Simulation summary

At the HSE level, a titanium atom occupying a tantalum lattice site in monoclinic CaTa2O(P4O13)(P2O7) (space group C2/m) (at (x, y, z) = (0, 0.24, 0), Wyckoff 4g) (remark: further charges may be stable) shows a transition level ε(0/-) measured from the VBM of 0.80 eV and a transition level ε(0/-) measured down from the CBM of 4.01 eV.
According to r2SCAN with HSE06 band edges, interstitial oxygen in ilmenite magnesium metastannate has a transition level ε(2+/+) measured from the VBM of 0.56 eV, a transition level ε(2+/+) measured down from the CBM of 3.95 eV, a transition level ε(+/0) measured from the VBM of 1.19 eV, a transition level ε(+/0) measured down from the CBM of 3.32 eV, a transition level ε(0/2-) measured from the VBM of 3.43 eV and a transition level ε(0/2-) measured down from the CBM of 1.08 eV.